Computed values

At the r2SCAN meta-GGA level, ScIn3C3 [P6_3/mmc] (remark: without LO-TO splitting) shows a highest zone-center phonon of 645 cm⁻¹.
At the DFT-LDA level, AgAl2Te4 [P-42m] shows a formation energy of -0.30 eV per atom.
At the PET-MAD-S 1.6 (machine-learned potential) level, alpha-WC ((11-20) in-plane biaxial strain of +1.5%, no out-of-plane cell relaxation) shows an energy relative to the unstrained cell of 12.66 meV/atom and a mean in-plane stress, positive in tension of 12.64 GPa.
At the r2SCAN meta-GGA level, La2IrO5 [I4/m] (at 2.5 GPa) shows a density of states within about 0.4 eV of the Fermi level of 0.588 states/eV per atom.